Simulation summary

N₂H₄ on Rh(111) with 9.9 preadsorbed CO per nm², in-plane cell area 1.01 nm²
functional: rev-vdW-DF2
d_min(N–Rh), adsorbate N to surface Rh: 2.15 Å
max. N-H bond length (adsorbate): 1.04 Å
N–N bond distance in the adsorbate: 1.46 Å